gadolinium oxide GdO2 (C2/m) by HSE => calculated bandgap 5.50 eV
CuFeO(PO4) (Pnma) by r2SCAN+U => elastic tensor component C44 85.1 GPa, elastic tensor component C55 70.9 GPa, elastic tensor component C66 47.2 GPa
intermetallic Ti7Ni6 (R-3m) by r²SCAN => calculated bandgap 0.00 eV
potassium ruthenium oxide K2RuO3 (P63/m) by r²SCAN => net magnetization 0.00 Bohr magnetons per atom
scandium zirconium antimonide Sc2ZrSb3 (I4/mmm) by r2SCAN+rVV10 => unscreened Drude plasma energy 3.79 eV, energy of the lowest-lying plasmon 16.09 eV, total solar absorptance of an opaque surface 55 %, visible light transmittance of a 10 nm film 29 %, width of the hyperbolic frequency range 0.00 eV, interband ε2 averaged over 800–2500 nm 12
intermetallic SrPtAu11 (C2/m) by r²SCAN => Sr 4d partial density of states at the Fermi level per eV per Sr atom 0.22, Pt 5d partial density of states at the Fermi level per eV per Pt atom 0.38, Au 5d partial density of states at the Fermi level per eV per Au atom 0.081
Sr2CuMnO3S (P4/nmm) by HSE => minimum electron effective mass m*e,min over all directions 0.28 m0, electron effective mass for density of states calculations 0.79 m0, NC (300 K) 1.8e+19 cm⁻³, valence-band hole effective mass 1.2 m0, smallest principal hole effective mass 0.80 m0, density of states effective mass of holes 2.9 m0
Sc5PTe4 (R-3m) by HSE => calculated bandgap 0.00 eV
intermetallic Ni2AgGa2 (P4/mbm) by r²SCAN => interband ε2 at 3 eV 11, interband ε2 at 5 eV 11
Eu2Co2GeC (Immm) by r²SCAN => mean Bader effective charge QB of Eu 1.33 e, mean Bader effective charge QB of Co -0.29 e, mean Bader effective charge QB of Ge -0.73 e, mean Bader effective charge QB of C -1.35 e
rubidium calcium cerium chloride RbCa2CeCl8 (P2/m) by HSE => calculated minimum direct band gap 4.86 eV
Y6NiIn2 (P-62m) by r²SCAN => mean atoms-in-molecules (AIM) basin volume for Y 21.3 Å³, mean atoms-in-molecules (AIM) basin volume for Ni 35.2 Å³, mean atoms-in-molecules (AIM) basin volume for In 43.5 Å³
ZrNb(PO4)3 (R3c) by r²SCAN => rigidity modulus 39.6 GPa, E-modulus 104 GPa, negative ratio of transverse to axial strain 0.32, ρ 3.09 g/cm3, hydrostatic bulk modulus 72.7 GPa, A^U 2.7
barium strontium molybdenum nitride Ba3Sr3Mo2N8 (P212121) by HSE => calculated bandgap 3.13 eV
Nb3W(PO4)6 (R3) by r2SCAN+U => K0 63 GPa
La2Pt6SnSi (Pmmn) by r²SCAN => 5d-projected electron count per La site in the occupied bands 1.9, EF-referenced center of mass of the occupied La 5d partial DOS -3.19 eV, 4f-projected electron count per La site in the occupied bands 0.2, EF-referenced center of mass of the occupied La 4f partial DOS -2.51 eV, 5d-projected electron count per Pt site in the occupied bands 9.0, EF-referenced center of mass of the occupied Pt 5d partial DOS -3.53 eV